DFT results

| Formula | Case | Theory | Remark | Result |
|---|---|---|---|---|
| 4-layer stack of BN in Ab Ca Bc Cb stacking | atomic planes listed from the bottom, A/B/C for anions and a/b/c for cations | r2SCAN+rVV10 | - | Δz between the facing atomic planes of layers 1 and 2 (bottom layer = 1) 3.278 Å; Δz between the facing atomic planes of layers 2 and 3 (bottom layer = 1) 3.264 Å; Δz between the facing atomic planes of layers 3 and 4 (bottom layer = 1) 3.286 Å |
| a 5-layer stack of WSe2 in AbA CaC AcA BaB AbA stacking | sites lettered from the bottom, anions in capitals | rev-vdW-DF2 | not checked against measurements | Δz between the facing atomic planes of layers 1 and 2 (bottom layer = 1) 3.186 Å; Δz between the facing atomic planes of layers 2 and 3 (bottom layer = 1) 3.178 Å; Δz between the facing atomic planes of layers 3 and 4 (bottom layer = 1) 3.186 Å; Δz between the facing atomic planes of layers 4 and 5 (bottom layer = 1) 3.177 Å |
| multilayer MoS<sub>2</sub> with 6 layers in AbA–BcB–AbA–BcB–AbA–BcB registry | atomic planes listed from the bottom, A/B/C for anions and a/b/c for cations | optB86b-vdW | not checked against measurements | Δz between the facing atomic planes of layers 1 and 2 (bottom layer = 1) 3.037 Å; Δz between the facing atomic planes of layers 2 and 3 (bottom layer = 1) 3.036 Å; Δz between the facing atomic planes of layers 3 and 4 (bottom layer = 1) 3.036 Å; Δz between the facing atomic planes of layers 4 and 5 (bottom layer = 1) 3.036 Å; Δz between the facing atomic planes of layers 5 and 6 (bottom layer = 1) 3.039 Å |
| 4-layer WS<sub>2</sub> with AbA CaC AbA BcB stacking | atomic planes listed from the bottom, A/B/C for anions and a/b/c for cations | optB86b-vdW | not checked against measurements | Δz between the facing atomic planes of layers 1 and 2 (bottom layer = 1) 3.068 Å; Δz between the facing atomic planes of layers 2 and 3 (bottom layer = 1) 3.065 Å; Δz between the facing atomic planes of layers 3 and 4 (bottom layer = 1) 3.067 Å |